Calculated properties

crystal  case  functional  remark  result
B transport along the coincidence interface of Rh(111) with TaN(0001) of WC type, N-terminated  lattices matched 16:13 by surface cells, in-plane rotation 13.9°, TaN lattice strained to fit by 1.5% and 1.5%  RPBE  the same calculation in r2SCAN missed its lab check; an idealized interface  Q ∥ [$\bar{1}$01] (incl. any defect formation) 1.54 eV; Q ∥ [1$\bar{2}$1] (incl. any defect formation) 1.54 eV; change in diffusion activation energy from bulk to boundary (direction of lowest activation energy) -0.50 eV; effective boundary activation energy with segregation, Q$_{gb}$ + E$_{seg}$, minus the bulk activation energy (lowest-Q direction) -0.80 eV
copper diffusion along the (20$\bar{2}$1)[1$\bar{2}$10] symmetric tilt grain boundary in hexagonal close-packed ruthenium  -  RPBE  the same calculation in r2SCAN missed its lab check  Q ∥ [1$\bar{2}$10] (incl. any defect formation) 2.90 eV; Q ∥ [10$\bar{1}$$\bar{4}$] (incl. any defect formation) 4.15 eV; change in diffusion activation energy from bulk to boundary (direction of lowest activation energy) -1.54 eV; effective boundary activation energy with segregation, Q$_{gb}$ + E$_{seg}$, minus the bulk activation energy (lowest-Q direction) -2.10 eV